bare C54-phase TiSi₂(001), N atom (bonded to 2 N, and to Si of the surface) of intact adsorbed benzotriazole, 0.64 nm⁻² coverage; r2SCAN ΔSCF on r2SCAN+rVV10 geometries (remark: not checked against measurements; the thin slab distorts; the surface is metastable, as it has a lower form); core-level N 1s binding-energy shift (relative to N bonded to 2 N in gaseous benzotriazole, after adding the adsorbate-free surface's work function): -2.83 eV; initial-state part of the N 1s shift (relative to N bonded to 2 N in gaseous benzotriazole, after adding the adsorbate-free surface's work function): 0.07 eV; final-state (screening) part of the N 1s shift (relative to N bonded to 2 N in gaseous benzotriazole, after adding the adsorbate-free surface's work function): -2.90 eV
hydroxylated monoclinic ZrO₂(1̄11) surface (4.5 bridging OH/nm²), N atom (in C9H24N3Zr; bonded to 2 C and Zr, and to Zr of the surface; one of 2 alike) of the adsorbed product of the step O-H* + Zr(NEtMe)4 → O-Zr(NEtMe)3* + HNEtMe, 0.75 nm⁻² coverage; r2SCAN ΔSCF on r2SCAN+rVV10 geometries (remark: not checked against measurements; the product may have lower forms); N 1s BE shift (ref. N bonded to 2 C and Zr in TEMAZ gas): -0.20 eV; initial-state part of the N 1s shift (relative to N bonded to 2 C and Zr in gaseous Zr(NEtMe)4): 0.81 eV; final-state (screening) part of the N 1s shift (relative to N bonded to 2 C and Zr in gaseous Zr(NEtMe)4): -1.01 eV
alpha-quartz SiO2 (P3221), N on O's site next to a vacancy of O, charge -1, atom: N with 2 Si at 1.62 Å, part of the defect; PBEsol ΔSCF on r2SCAN geometries (remark: such values missed their lab check); N 1s binding energy minus that of nitrogen substituting for oxygen in charge state -1: 0.02 eV
4H-SiC, Cl_C-N_C, 4H polytype, charge +2, on the C site with 4 Si at 1.88 to 1.90 Å, atom: N with 3 Si at 1.75 to 1.78 Å, part of the defect; PBEsol ΔSCF on r2SCAN geometries (remark: such values missed their lab check); N 1s binding energy minus that of nitrogen substituting for carbon in charge state +1: -1.29 eV